Computed values

r2SCAN+rVV10 run on amorphous SiO2 surface carrying 4.1 × 10¹⁴ OH/cm², band of the O-H stretch of hydrogen-bonded OH bonded to Ru and Si (one mode per cell) at the reacting site before the step O-H* + O-Ru(EtCp)* → (O)2Ru* + EtCpH (earlier: Ru(EtCp)(dmpd) binds at O-H and loses dmpd as Hdmpd; dmpd = 2,4-dimethylpentadienyl), 1.5 nm² cell (remark: such values missed their lab check in r2SCAN+rVV10; one small patch, and a learned potential made the glass) finished: harmonic wavenumber = 3409 cm-1, harmonic wavenumber with D in place of H = 2492 cm-1
r2SCAN+rVV10 run on Si(111) surface with all other sites capped by H, band of the twist of SiH2 bonded to two Si (mixed with the rock of SiH3 bonded to Si; one mode per cell) at the reacting site after the step Si2H6(g) → Si2H5* + H* (at two neighbouring top atoms (bare Si and bare Si)), 1.2 nm² cell (remark: the product may have lower forms) finished: harmonic wavenumber = 690 cm-1, harmonic wavenumber with D in place of H = 504 cm-1
rev-vdW-DF2 run on β-Si3N4(0001) with NH2 and NH coverages of 6.0 and 6.0 nm⁻², band of the antisymmetric stretch of H bonded to two B (one mode per cell) at the reacting site after the step N-H* + B2H6 → N-B2H5* + H2, 1.5 nm² cell (remark: such values missed their lab check in r2SCAN+rVV10; the product may have lower forms) finished: harmonic wavenumber = 1663 cm-1
r2SCAN+rVV10 run on hydroxylated α-Al2O3(1-102), with 4.1 terminal OH and 4.1 bridging OH per nm², band of the umbrella of CH3 bonded to Si (3 modes per cell) at the reacting site after the step O-H* + SiMe3(NMe2) → O-SiMe3* + HNMe2, 1.2 nm² cell (remark: such values missed their lab check in r2SCAN+rVV10; the product may have lower forms) finished: harmonic wavenumber (intensity-weighted mean) = 1255 cm-1, harmonic wavenumber with D in place of H = 1003 cm-1
rev-vdW-DF2 run on adsorbate-free Mo(110), band of the symmetric Mo-C stretch of CH3 bonded to three Mo (mixed with the rock of CH3 bonded to three Mo; one mode per cell) at the reacting site before the step Me* → CH2* + H* (earlier: Me is adsorbed alone), 1.1 nm² cell (remark: such values missed their lab check in r2SCAN+rVV10) finished: harmonic wavenumber = 391 cm-1
r2SCAN+rVV10 run on hydroxylated monoclinic HfO2(-111), with 2.3 terminal OH and 2.3 bridging OH per nm², band of the antisymmetric Hf-O stretch of O bonded to three Hf and Mo (mixed with the Mo-O stretch of O bonded to three Hf and Mo; the highest in wavenumber of 3 such; one mode per cell) at the reacting site after the step O-MoF5* + H2O → O-MoF4(OH)* + HF (earlier: MoF6 binds at O-H and loses F as HF), 1.3 nm² cell (remark: such values missed their lab check in r2SCAN+rVV10; other bonds also changed, which the equation doesn't show; the product may have lower forms; less sure, as it couples to atoms that were held) finished: harmonic wavenumber = 573 cm-1, harmonic wavenumber with D in place of H = 564 cm-1
r2SCAN+rVV10 run on Ir(111)-(2×2)-O (fcc hollow, 1/4 ML), band of the symmetric C-H stretch of CH2 bonded to C and Ir (one mode per cell) at the reacting site after the step Ru(EtCp)2 → C14H17Ru* + H* (Ru(EtCp)2 dissociates at a C-H bond of an ethyl's CH3), 1.0 nm² cell (remark: such values missed their lab check in r2SCAN+rVV10; the product may have lower forms) finished: harmonic wavenumber = 3004 cm-1, anharmonic wavenumber (Morse estimate) = 2869 cm-1, harmonic wavenumber with D in place of H = 2179 cm-1
DFT-PBEsol run on amorphous InGaZnO4 surface carrying 6.9 × 10¹⁴ OH/cm², band of the Al-O stretch of O bonded to Al and two Zn (mixed with the skeletal bend at Zn bonded to four O; one mode per cell) at the reacting site before the step O-H* + O-AlCl2* → (O)2AlCl* + HCl (earlier: AlCl3 monomer binds at O-H and loses Cl as HCl), 1.2 nm² cell (remark: such values missed their lab check in r2SCAN+rVV10; one small patch, and a learned potential made the glass; other bonds also changed, which the equation doesn't show) finished: harmonic wavenumber = 814 cm-1
DFT-r2SCAN run on wurtzite GaN, Al_{Ga}-Si_{Ga} associate, charge +1, Cs symmetry, local vibrational mode: the highest of 9 found about its light atoms, mainly a stretch of N-Si (remark: further local modes may be missing; may lie within the host's longitudinal optical band) finished: harmonic wavenumber = 779 cm-1, harmonic wavenumber (³⁰Si in place of ²⁸Si at the defect's Si) = 776 cm-1, harmonic wavenumber (¹⁵N in place of ¹⁴N at an N 1.78 Å from the defect's Si) = 765 cm-1